Computed values

formula & system & theory & remark & result \\
\hline
the reaction Si3H8* → SiH3SiH2SiH2* + H* on Si-terminated tetragonal WSi2(112) precovered with 8.0 Cl per nm² & 1.24 nm² cell & r²SCAN+rVV10//rev-vdW-DF2 & the same calculation in rev-vdW-DF2 missed its lab check on clean surfaces' barriers; the layer has a lower arrangement that the search missed; the surface itself rearranges; counts from the reactant's rearranged layer; the top may be too high, as its layer is in a higher form than the reactant's; may include a further rebuilding of the surface; any barrier to entering the layer is left out & transition-state energy referenced to the vapour-phase reactant 0.34 eV \\
the reaction SiCl4* → SiCl3* + Cl* on Ni-terminated δ-Ni2Si(100) (axes b < a < c) precovered with 5.7 Cl per nm² & 1.05 nm² cell & optB88-vdW//rev-vdW-DF2 & the same calculation in rev-vdW-DF2 missed its lab check on clean surfaces' barriers; any barrier to entering the layer is left out; DFT didn't follow the whole path & transition-state energy referenced to the vapour-phase reactant -0.05 eV \\
the reaction Cu(P(CH3)3)(acac)* → Cu(P(CH3)3)* + acac* on Al-terminated θ-CuAl2(001) precovered with 15.9 Al per nm² & 1.83 nm² cell, acac: acetylacetonate & optB88-vdW//rev-vdW-DF2 & the same calculation in rev-vdW-DF2 missed its lab check on clean surfaces' barriers; the saddle has no imaginary mode on a rigid slab & transition-state energy referenced to the vapour-phase reactant -2.95 eV \\
dissociation of adsorbed CH3CH2OH into adsorbed CH2CH2OH and H on Rh(111) with 1.9 preadsorbed Cp ligands per nm² & supercell area of 1.57 nm² & r²SCAN+rVV10//rev-vdW-DF2 & the same calculation in rev-vdW-DF2 missed its lab check on clean surfaces' barriers; any barrier to entering the layer is left out; the slab's lower magnetic state isn't used & transition-state energy referenced to the vapour-phase reactant -0.12 eV \\
the reaction Sc(MeCp)3* → Sc(MeCp)2* + (MeCp)* on Al/Sc-terminated Al3Sc(111) precovered with 15.3 Al per nm² & 2.03 nm² cell & optB88-vdW//rev-vdW-DF2 & the same calculation in rev-vdW-DF2 missed its lab check on clean surfaces' barriers; the barrier may be too high, as the path starts above the reactants' lowest state; only an estimate, as no saddle converged & transition-state energy referenced to the vapour-phase reactant -0.41 eV \\
reaction Al(C2H5)2(Cp)* → Al(C2H5)(Cp)* + C2H5* on Al/Cu-terminated η2-CuAl(001) (axes b < c < a) & - & RPBE//rev-vdW-DF2 & the top lies below the separated reactants or products & transition-state energy referenced to the vapour-phase reactant 0.08 eV \\
reaction Ir(MeCp)(chd)* → Ir(cyclo[C(CH2)CHCHCHCH])(chd)* + H* on Ir(211) precovered with 5.5 H per nm² & 1.82 nm² cell, chd: 1,3-cyclohexadiene & optB88-vdW//rev-vdW-DF2 & the same calculation in rev-vdW-DF2 missed its lab check on clean surfaces' barriers & transition-state energy referenced to the vapour-phase reactant -2.69 eV \\
decomposition of MoO2Cl2* to MoOCl2* + O* over silicon-terminated Mo3Si(110) with preadsorbed molybdenum (17.7 atoms/nm²) & supercell area of 1.35 nm² & rev-vdW-DF2 & this method missed its lab check on clean surfaces' barriers; the barrier may be far too high, as the path may not begin at the reactant's lowest pose & transition-state energy referenced to the vapour-phase reactant -6.90 eV \\
surface Al(CH3)3 splitting into Al(CH3)2 and CH3, all adsorbed, on Al/Co-terminated CoAl(110) precovered with 6.6 Cl per nm² & supercell area of 0.91 nm² & rev-vdW-DF2 & this method missed its lab check on clean surfaces' barriers; the saddle has no imaginary mode on a rigid slab; the layer rearranges into a higher form than its reference, and a lower one may exist; any barrier to entering the layer is left out; DFT didn't follow the whole path & transition-state energy referenced to the vapour-phase reactant -0.22 eV \\
the reaction Ru(C6H6)(chd)* → Ru(C6H6)* + chd* on Ru(10-15) precovered with 5.9 NH per nm² & 1.69 nm² cell, chd: 1,3-cyclohexadiene & rev-vdW-DF2 & this method missed its lab check on clean surfaces' barriers; the barrier may be far too high, as the path may not begin at the reactant's lowest pose; the layer rearranges into a higher form than its reference, and a lower one may exist; the search may have missed a lower arrangement of the layer; DFT didn't follow the whole path & transition-state energy referenced to the vapour-phase reactant -1.10 eV \\
decomposition of CoH(PF3)4* to Co(PF3)4* + H* over Co/Si-terminated CoSi(100) in the presence of coadsorbed CH3 (5.1 nm⁻²) & supercell area of 1.56 nm² & rev-vdW-DF2 & this method missed its lab check on clean surfaces' barriers; the barrier may be too high, as the path starts above the reactants' lowest state & transition-state energy referenced to the vapour-phase reactant 0.22 eV \\
reaction Rh(CH2CHCH2)(CO)2* → Rh(CH2CHCH)(CO)2* + H* on Si-terminated MnP-type RhSi(011) (axes b < a < c) precovered with 7.6 I per nm² & supercell area of 1.58 nm² & optB88-vdW//rev-vdW-DF2 & the same calculation in rev-vdW-DF2 missed its lab check on clean surfaces' barriers; the layer rearranges into a higher form than its reference, and a lower one may exist; only an estimate, as no saddle converged & transition-state energy referenced to the vapour-phase reactant 2.38 eV \\
elementary step SiH3Cl* → SiH3* + Cl* on the Cl-precovered (9.1 per nm²) Si-terminated NbSi2(10-12) surface & supercell area of 1.53 nm² & r²SCAN+rVV10//rev-vdW-DF2 & the same calculation in rev-vdW-DF2 missed its lab check on clean surfaces' barriers; the layer has a lower arrangement that the search missed; the barrier may be too high, as the path starts above the reactants' lowest state; the surface itself rearranges; counts from the reactant's rearranged layer; the top may be too high, as its layer is in a higher form than the reactant's; the search may have missed a lower arrangement of the layer; may include a further rebuilding of the surface & transition-state energy referenced to the vapour-phase reactant 2.62 eV \\
Si3H8* → SiH3SiH2SiH2* + H* on Cl-precovered Ni/Si-terminated NiSi(111) (6.9 Cl/nm²) & supercell area of 1.16 nm² & r²SCAN+rVV10//rev-vdW-DF2 & the same calculation in rev-vdW-DF2 missed its lab check on clean surfaces' barriers; any barrier to entering the layer is left out & transition-state energy referenced to the vapour-phase reactant -0.37 eV \\
elementary step HCHO* → CH2* + O* on CO-covered Mo(110) with 12.5 preadsorbed CO per nm² & supercell area of 1.12 nm² & r²SCAN+rVV10//rev-vdW-DF2 & the same calculation in rev-vdW-DF2 missed its lab check on clean surfaces' barriers; any barrier to entering the layer is left out & transition-state energy referenced to the vapour-phase reactant -0.54 eV \\
the reaction SiHCl3* → SiCl3* + H* on Si-terminated tetragonal MoSi2(112) precovered with 16.9 Si per nm² & 1.24 nm² cell & r²SCAN+rVV10//rev-vdW-DF2 & the same calculation in rev-vdW-DF2 missed its lab check on clean surfaces' barriers; the layer has a lower arrangement that the search missed; the surface itself rearranges; counts from the reactant's rearranged layer & transition-state energy referenced to the vapour-phase reactant 0.04 eV; change in transition-state energy from the clean surface, with both energies relative to the gas -0.14 eV \\
decomposition of Si3H8* to SiH3SiH2SiH2* + H* on Ru/Si-terminated RuSi(110) in the CsCl structure type, preloaded with 12.3 F/nm² & supercell area of 0.97 nm² & optB88-vdW//rev-vdW-DF2 & the same calculation in rev-vdW-DF2 missed its lab check on clean surfaces' barriers; the layer has a lower arrangement that the search missed; the surface itself rearranges; counts from the reactant's rearranged layer; may include a further rebuilding of the surface & transition-state energy referenced to the vapour-phase reactant -0.87 eV \\
the reaction Ni(EtCp)2* → Ni(EtCp)* + (EtCp)* on Al/Ni-terminated NiAl(110) precovered with 7.3 CH3 per nm² & 1.64 nm² cell & RPBE//rev-vdW-DF2 & the barrier may be too high, as the path starts above the reactants' lowest state; a lower path, on which other bonds change too, may exist & transition-state energy referenced to the vapour-phase reactant 4.13 eV \\
dissociation of Si3H8* into SiH3SiH2* and SiH3* on the Si-terminated TaSi2(10-12) slab precovered by CH3 at 7.9 per nm² & supercell area of 1.53 nm² & rev-vdW-DF2 & this method missed its lab check on clean surfaces' barriers; the layer has a lower arrangement that the search missed; the surface itself rearranges; counts from the reactant's rearranged layer; the top may be too high, as its layer is in a higher form than the reactant's; any barrier to entering the layer is left out; further bonds break past the saddle & transition-state energy referenced to the vapour-phase reactant 0.65 eV \\
reaction SiH2I2* → SiH2I* + I* on Si-terminated PtSi(011) (axes b < a < c) precovered with 17.7 Pt per nm² & supercell area of 1.58 nm² & optB88-vdW//rev-vdW-DF2 & the same calculation in rev-vdW-DF2 missed its lab check on clean surfaces' barriers; the saddle is mainly another motion than the bond's breaking; further bonds break past the saddle & transition-state energy referenced to the vapour-phase reactant -1.26 eV; change in transition-state energy from the clean surface, with both energies relative to the gas -0.74 eV \\
the reaction SiH3N(CH3)2* → N(CH3)2* + SiH3* on Si-terminated CoSi2(111) precovered with 6.3 CH2CHCH2 per nm² & 1.12 nm² cell & RPBE//rev-vdW-DF2 & the barrier may be too high, as the path starts above the reactants' lowest state; the surface itself rearranges; the layer rearranges into a higher form than its reference, and a lower one may exist; the search may have missed a lower arrangement of the layer; the barrier may be too low, as DFT didn't follow the whole path; a lower path may have been missed & transition-state energy referenced to the vapour-phase reactant 8.90 eV \\
reaction H2* → 2 H* on Al-terminated γ-TiAl(110) precovered with 13.9 N per nm² & supercell area of 1.37 nm² & rev-vdW-DF2 & this method missed its lab check on clean surfaces' barriers; the layer has a lower arrangement that the search missed; the surface itself rearranges; counts from the reactant's rearranged layer; the top may be too high, as its layer is in a higher form than the reactant's; may include a further rebuilding of the surface; a lower path may have been missed & transition-state energy referenced to the vapour-phase reactant 0.30 eV \\
the reaction SiH2I2* → SiHI2* + H* on Si-terminated C54-TiSi2(111) precovered with 15.4 F per nm² & 1.36 nm² cell & r²SCAN+rVV10//rev-vdW-DF2 & the same calculation in rev-vdW-DF2 missed its lab check on clean surfaces' barriers; the layer has a lower arrangement that the search missed; the surface itself rearranges; counts from the reactant's rearranged layer; the top may be too high, as its layer is in a higher form than the reactant's; may include a further rebuilding of the surface & transition-state energy referenced to the vapour-phase reactant 0.81 eV \\